We ran GGA-PBEsol on Ti2Nb2VN5 [R3m] (+1.5% biaxial strain in the (0001) plane) and found that its D(E) averaged from about 0.2 eV below to about 0.2 eV above E$_F$ is 0.486 states/eV per atom. We ran vdW-DF-C09 on CoFeNiPt [Pmm2] (+1.6% [010] uniaxial strain) and found that its D(E) averaged from about 0.2 eV below to about 0.2 eV above E$_F$ is 1.032 states/eV per atom, its average Fermi velocity is 2.755 10⁵ m/s, its spin polarization near E$_F$ is -60.63 % and its maximum local spin moment is 2.723 Bohr magnetons. We ran GGA-PBEsol on Cu$_5$Pd [C2/m] and found that its D(E) averaged from about 0.2 eV below to about 0.2 eV above E$_F$ is 0.309 states/eV per atom. When Ba$_2$FeO$_6$Ta [P4/mmm] ([100] axis strained by +2.4%, remaining dimensions unchanged) is calculated with GGA-PBE (remark: not the ground state), the D(E) averaged from about 0.2 eV below to about 0.2 eV above E$_F$ is 0.231 states/eV per atom, the spin polarization near E$_F$ is -60.14 %, the maximum local spin moment is 3.615 Bohr magnetons, the E(ε) − E(0) is 6.263 meV/atom and the applied uniaxial stress (σ > 0 for tension) is 6.212 GPa. When AuAlGa [F-43m] is calculated with LDA (VWN), the D(E) averaged from about 0.2 eV below to about 0.2 eV above E$_F$ is 0.295 states/eV per atom and the average Fermi velocity is 11.37 10⁵ m/s. We ran r²SCAN+rVV10 on AlGaNSb [R3m] and found that its D(E) averaged from about 0.2 eV below to about 0.2 eV above E$_F$ is 0.183 states/eV per atom. When CSiSnZr [P3m1] is calculated with GGA-PBEsol, the D(E) averaged from about 0.2 eV below to about 0.2 eV above E$_F$ is 0.403 states/eV per atom. When HfTiMo2 [P2/m] (at 1.5 GPa) is calculated with GGA-PBEsol, the D(E) averaged from about 0.2 eV below to about 0.2 eV above E$_F$ is 1.087 states/eV per atom.